DFT results

crystal; system; functional; remark; result
aqueous-phase splitting of the Ga(OH)2(H2O)-OSn(OH)3 cluster at its Ga-O linkage by HF (model for IGZO, ITO and other In, Ga, Zn or Sn oxides); 3 further explicit waters, etchant at 1 mol/L, a path on which the metal first binds the new group; ωB97M-V/C-PCM//B3LYP-D4; "this method missed its lab check; includes the metal's uptake of water; the metal may hold too few waters; forms with a further bridge, which can be much lower, were left out"; "Gibbs energy of the reactant complex relative to the separated reactants (25 °C) -79.6 kJ/mol; Gibbs energy of the first transition state relative to the separated reactants (Ga-F forms and 3 H transfers, 25 °C) -62.6 kJ/mol; Gibbs energy of the intermediate relative to the separated reactants (with the bond whole and a new group other than water on the metal, 25 °C) -103.3 kJ/mol; Gibbs energy of the second transition state relative to the separated reactants (Ga-O breaks, 25 °C) -68.6 kJ/mol; Gibbs energy of the product complex relative to the separated reactants (25 °C) -78.2 kJ/mol"
aqueous Zr(OH)F2-OZr(OH)3 + HF reaction (Zr–O cleavage, ZrO2 cluster model); 3 further explicit waters, etchant at 1 mol/L, a path on which the metal first binds the new group; LC-ωPBE-D3(BJ)/SMD//B3LYP-D4; "this method missed its lab check; includes the metal's uptake of water; the metal may hold too few waters; forms with a further bridge, which can be much lower, were left out"; "Gibbs energy of the reactant complex relative to the separated reactants (25 °C) -82.5 kJ/mol; Gibbs energy of the first transition state relative to the separated reactants (Zr-F forms and H transfer, 25 °C) -62.8 kJ/mol; Gibbs energy of the first intermediate relative to the separated reactants (with the bond whole and a new group other than water on the metal, 25 °C) -135.4 kJ/mol; Gibbs energy of the second transition state relative to the separated reactants (H transfer, 25 °C) -89.0 kJ/mol; Gibbs energy of the second intermediate relative to the separated reactants (with the bond whole and a new group other than water on the metal, 25 °C) -140.7 kJ/mol; Gibbs energy of the third transition state relative to the separated reactants (Zr-O breaks, 25 °C) -85.7 kJ/mol"
the aqueous cleavage of the Si-O bond of SiF3-OSi(OH)3 (a cluster model of SiO2) by H2O2 (keeping its O-O bond); 3 further explicit waters, etchant at 1 mol/L, associative path; ωB97M-V/C-PCM//B3LYP-D4; this method missed its lab check; "Gibbs energy of the reactant complex relative to the separated reactants (25 °C) 13.3 kJ/mol; Gibbs energy of the first transition state relative to the separated reactants (Si-O forms and H transfer, 25 °C) 27.3 kJ/mol; Gibbs energy of the first intermediate relative to the separated reactants (adduct, 25 °C) 38.1 kJ/mol; Gibbs energy of the second transition state relative to the separated reactants (Si-O forms, 25 °C) 59.9 kJ/mol; Gibbs energy of the second intermediate relative to the separated reactants (adduct, 25 °C) 48.8 kJ/mol; Gibbs energy of the third transition state relative to the separated reactants (H transfer, 25 °C) 57.6 kJ/mol"
the aqueous oxidation of the Si-Ge bond of Si(OH)3-GeH3 (a cluster model of SiGe) by H2SO5; 3 further explicit waters, etchant at 1 mol/L, its parts already together, multistep oxidation; LC-ωPBE-D3(BJ)/SMD//B3LYP-D4; this method missed its lab check; "Gibbs energy of the reactant complex relative to the separated reactants (25 °C) 14.6 kJ/mol; Gibbs energy of the first transition state relative to the separated reactants (Si-O forms and 2 H transfers, 25 °C) 59.8 kJ/mol; Gibbs energy of the intermediate relative to the separated reactants (adduct, 25 °C) 56.1 kJ/mol; Gibbs energy of the second transition state relative to the separated reactants (Ge-O forms, Si-Ge breaks, O-O breaks and 2 H transfers, 25 °C) 97.9 kJ/mol; Gibbs energy of the product complex relative to the separated reactants (25 °C) -471.7 kJ/mol"
Hf-N scission by H3PO4 at an oxidized Hf nitride surface (aqueous, cluster model HfF3-NH2); 3 further explicit waters, etchant at 1 mol/L, a path on which the metal first binds the new group; LC-ωPBE-D3(BJ)/SMD//B3LYP-D4; "this method missed its lab check; includes the metal's uptake of water; the metal may hold too few waters"; "Gibbs energy of the reactant complex relative to the separated reactants (25 °C) -158.9 kJ/mol; Gibbs energy of the first transition state relative to the separated reactants (Hf-O forms, 25 °C) -131.7 kJ/mol; Gibbs energy of the intermediate relative to the separated reactants (with the bond whole and a new group other than water on the metal, 25 °C) -195.6 kJ/mol; Gibbs energy of the second transition state relative to the separated reactants (Hf-N breaks, 25 °C) -139.9 kJ/mol; Gibbs energy of the product complex relative to the separated reactants (25 °C) -213.8 kJ/mol"
aqueous reaction of H2SO5 with GeH(OH)2-GeH3 (a model cluster for germanium) that oxidizes the Ge–Ge bond; 3 further explicit waters, etchant at 1 mol/L, its parts already together, multistep oxidation; r2SCAN-D4/SMD//B3LYP-D4; this method missed its lab check; "Gibbs energy of the reactant complex relative to the separated reactants (25 °C) 7.7 kJ/mol; Gibbs energy of the first transition state relative to the separated reactants (Ge-O forms, 25 °C) 35.4 kJ/mol; Gibbs energy of the first intermediate relative to the separated reactants (adduct, 25 °C) 24.2 kJ/mol; Gibbs energy of the second transition state relative to the separated reactants (H transfer, 25 °C) 22.3 kJ/mol; Gibbs energy of the second intermediate relative to the separated reactants (adduct, 25 °C) 18.3 kJ/mol; Gibbs energy of the third transition state relative to the separated reactants (2 Ge-O bonds form, Ge-Ge breaks and O-O breaks, 25 °C) 47.3 kJ/mol"
W–N bond cleavage in WO2(OH)-NHWO2OH (a cluster model of the oxidized tungsten nitride surface) by F⁻ in aqueous solution; 3 further explicit waters, etchant at 1 mol/L, a path on which the metal first binds the new group; ωB97M-V/SMD//B3LYP-D4; "this method missed its lab check; includes the metal's uptake of water; the metal may hold too few waters; forms with a further bridge, which can be much lower, were left out"; "Gibbs energy of the reactant complex relative to the separated reactants (25 °C) -56.4 kJ/mol; Gibbs energy of the first transition state relative to the separated reactants (W-F forms and H transfer, 25 °C) -35.3 kJ/mol; Gibbs energy of the intermediate relative to the separated reactants (with the bond whole and a new group other than water on the metal, 25 °C) -90.4 kJ/mol; Gibbs energy of the second transition state relative to the separated reactants (W-N breaks, 25 °C) -56.4 kJ/mol; Gibbs energy of the product complex relative to the separated reactants (25 °C) -118.1 kJ/mol"
Si–N bond cleavage in Si(CH2SiH3)(OH)2-NHSiH3 (SiCN cluster model) by OH⁻ and N(CH3)4⁺ in aqueous solution; 3 further explicit waters, etchant at 1 mol/L, its parts already together, associative path; PBE0-D3(BJ)/SMD//B3LYP-D4; this method missed its lab check; "Gibbs energy of the reactant complex relative to the separated reactants (25 °C) -15.4 kJ/mol; Gibbs energy of the first transition state relative to the separated reactants (Si-O forms, 25 °C) 48.1 kJ/mol; Gibbs energy of the first intermediate relative to the separated reactants (adduct, 25 °C) 25.5 kJ/mol; Gibbs energy of the second transition state relative to the separated reactants (H transfer, 25 °C) 50.8 kJ/mol; Gibbs energy of the second intermediate relative to the separated reactants (adduct, 25 °C) 47.9 kJ/mol; Gibbs energy of the third transition state relative to the separated reactants (Si-N breaks, 25 °C) 55.8 kJ/mol"
NH3-assisted hydrolysis of the Si–Si bond in the silicon cluster model SiH2F-SiH3 in aqueous solution; 3 further explicit waters, etchant at 1 mol/L, associative path; ωB97M-V/C-PCM//B3LYP-D4; this method missed its lab check; "Gibbs energy of the reactant complex relative to the separated reactants (25 °C) 29.7 kJ/mol; Gibbs energy of the first transition state relative to the separated reactants (Si-O forms and 2 H transfers, 25 °C) 42.6 kJ/mol; Gibbs energy of the first intermediate relative to the separated reactants (adduct, 25 °C) 20.9 kJ/mol; Gibbs energy of the second transition state relative to the separated reactants (Si-Si breaks, 25 °C) 43.8 kJ/mol; Gibbs energy of the second intermediate relative to the separated reactants (with the bond broken and a new group on the center, 25 °C) 30.5 kJ/mol; Gibbs energy of the product complex relative to the separated reactants (25 °C) -91.4 kJ/mol"
breaking of the germanium–oxygen bond of Ge(OH)3-OSiH3, a cluster mimicking the oxide formed from SiGe, by the F⁻ ion in water; 1 further explicit water, etchant at 1 mol/L, associative path; PBE0-D3(BJ)/SMD//B3LYP-D4; "this method missed its lab check; with so few waters the separated reactants lie too high, so the etchant seems too reactive"; "Gibbs energy of the reactant complex relative to the separated reactants (25 °C) -16.1 kJ/mol; Gibbs energy of the first transition state relative to the separated reactants (Ge-F forms, 25 °C) -3.1 kJ/mol; Gibbs energy of the intermediate relative to the separated reactants (adduct, 25 °C) -30.8 kJ/mol; Gibbs energy of the second transition state relative to the separated reactants (Ge-O breaks, 25 °C) 19.9 kJ/mol; Gibbs energy of the product complex relative to the separated reactants (25 °C) -18.8 kJ/mol"
Si–Si bond cleavage by water in the Si cluster model SiF3-Si(OH)3 in the aqueous phase; 3 further explicit waters, in pure water, associative path; ωB97M-V/C-PCM//B3LYP-D4; this method missed its lab check; "Gibbs energy of the reactant complex relative to the separated reactants (25 °C) 3.4 kJ/mol; Gibbs energy of the first transition state relative to the separated reactants (Si-O forms and 2 H transfers, 25 °C) 47.8 kJ/mol; Gibbs energy of the intermediate relative to the separated reactants (adduct, 25 °C) 25.1 kJ/mol; Gibbs energy of the second transition state relative to the separated reactants (Si-Si breaks and H transfer, 25 °C) 92.5 kJ/mol; Gibbs energy of the product complex relative to the separated reactants (25 °C) -112.9 kJ/mol"
the aqueous cleavage of the Si-O bond of SiH2(SiH3)-OH (a cluster model of silicon) by OH⁻; 3 further explicit waters, etchant at 1 mol/L, associative path; ωB97M-V/SMD//B3LYP-D4; this method missed its lab check; "Gibbs energy of the reactant complex relative to the separated reactants (25 °C) -10.2 kJ/mol; Gibbs energy of the first transition state relative to the separated reactants (Si-O forms, 25 °C) 40.2 kJ/mol; Gibbs energy of the intermediate relative to the separated reactants (adduct, 25 °C) 11.8 kJ/mol; Gibbs energy of the second transition state relative to the separated reactants (Si-O breaks, 25 °C) 35.9 kJ/mol; Gibbs energy of the product complex relative to the separated reactants (25 °C) -14.4 kJ/mol"
the aqueous cleavage of the Hf-O bond of Hf(OH)3-OHf(OH)3 (a cluster model of HfO2) by H3PO4; 2 further explicit waters, etchant at 1 mol/L, a path on which the metal first binds the new group; LC-ωPBE-D3(BJ)/SMD//B3LYP-D4; "this method missed its lab check; includes the metal's uptake of water; the metal may hold too few waters; forms with a further bridge, which can be much lower, were left out"; "Gibbs energy of the reactant complex relative to the separated reactants (25 °C) -81.4 kJ/mol; Gibbs energy of the first transition state relative to the separated reactants (Hf-O forms, 25 °C) -66.3 kJ/mol; Gibbs energy of the first intermediate relative to the separated reactants (with the bond whole and a new group other than water on the metal, 25 °C) -80.7 kJ/mol; Gibbs energy of the second intermediate relative to the separated reactants (with the bond whole and a new group other than water on the metal, 25 °C) -130.1 kJ/mol; Gibbs energy of the third transition state relative to the separated reactants (H transfer, 25 °C) -118.5 kJ/mol; Gibbs energy of the third intermediate relative to the separated reactants (with the bond whole and a new group other than water on the metal, 25 °C) -134.4 kJ/mol"
peroxyacetic acid/HF oxidation of the Ge-Ge bond in GeH(GeH3)(OH)-GeH3, a cluster model of germanium, in water; 3 further explicit waters, etchant at 1 mol/L, its parts already together, multistep oxidation; PBE0-D3(BJ)/SMD//B3LYP-D4; this method missed its lab check; "Gibbs energy of the reactant complex relative to the separated reactants (25 °C) 14.9 kJ/mol; Gibbs energy of the intermediate relative to the separated reactants (adduct, 25 °C) 27.3 kJ/mol; Gibbs energy of the second transition state relative to the separated reactants (2 Ge-O bonds form, Ge-Ge breaks and O-O breaks, 25 °C) 93.7 kJ/mol; Gibbs energy of the product complex relative to the separated reactants (25 °C) -348.9 kJ/mol"
the aqueous cleavage of the Si-Si bond of Si(OH)F-Si on an edge of a ten-atom cage cut from silicon and capped with H, as on a (100) face (a cluster model of silicon) by OH⁻ with N(CH3)4⁺; 3 further explicit waters, etchant at 1 mol/L, its parts already together, associative path; ωB97M-V/SMD//B3LYP-D4; this method missed its lab check; "Gibbs energy of the reactant complex relative to the separated reactants (25 °C) -35.6 kJ/mol; Gibbs energy of the first transition state relative to the separated reactants (Si-O forms and 2 H transfers, 25 °C) 20.2 kJ/mol; Gibbs energy of the first intermediate relative to the separated reactants (adduct, 25 °C) -35.1 kJ/mol; Gibbs energy of the second transition state relative to the separated reactants (Si-Si breaks, 25 °C) -34.0 kJ/mol; Gibbs energy of the second intermediate relative to the separated reactants (with the bond broken and a new group on the center, 25 °C) -56.6 kJ/mol; Gibbs energy of the third transition state relative to the separated reactants (H transfer, 25 °C) -41.0 kJ/mol"
the aqueous oxidation of the Ge-Ge bond of Ge(GeH3)3-GeH3 (a cluster model of germanium) by H2O2 with F⁻; 3 further explicit waters, etchant at 1 mol/L, its parts already together, one-step oxidation; PBE0-D3(BJ)/SMD//B3LYP-D4; this method missed its lab check; "Gibbs energy of the reactant complex relative to the separated reactants (25 °C) 20.5 kJ/mol; Gibbs energy of the transition state relative to the separated reactants (2 Ge-O bonds form, Ge-Ge breaks, O-O breaks and H transfer, 25 °C) 150.7 kJ/mol; Gibbs energy of the product complex relative to the separated reactants (25 °C) -292.0 kJ/mol"